{"formula": "adsorbate-free W (110) facet", "case": "surface W atom (bonded to 10 W, and to 2 C of the adsorbate; 0.2 Å above the adsorbate-free surface's top heavy atom) beside reacted tricarbonyl(2,3-dimethylbutadiene)ruthenium (split into C8H10O2Ru (on W) and CO (on W)), θ = 0.88 nm⁻²", "xc": "r²SCAN+rVV10", "remark": "other products may be lower", "shortest W–W bond length [Å]": 2.75, "longest W–W bond [Å]": 3.23, "minimum substrate–adsorbate bond length d(W–C) [Å]": 2.01, "W-C bond length to adsorbate (max) [Å]": 2.21}